Simulation summary

Fe4RhZr [No. 216] | r2SCAN meta-GGA | optical absorption per unit volume of a small spherical particle in water between 400 and 700 nm 14 μm²/μm³ | optical absorption per unit volume of a small spherical particle in water between 700 and 1350 nm 3.2 μm²/μm³